First-principles data

RPBE//rev-vdW-DF2 gives the reaction Ir(C2H4)2(acac)* → Ir(CH3C(O)CC(CH3)O)(C2H4)2* + H* on Ir(211) precovered with 5.5 H per nm² (1.82 nm² cell, acac: acetylacetonate) (remark: the reactant is unbound in this method, so this means little) a forward activation barrier from the adsorbed reactant of 1.09 eV.

optB88-vdW//rev-vdW-DF2 predicts that the reaction H2* → 2 H* on Rh(111) precovered with 2.5 Me-amd per nm² (1.57 nm² cell, Me-amd: N,N'-dimethylacetamidinate) (remark: the same calculation in rev-vdW-DF2 missed its lab check on clean surfaces' barriers; it may split as it lands) has a forward activation barrier from the adsorbed reactant of 0.03 eV.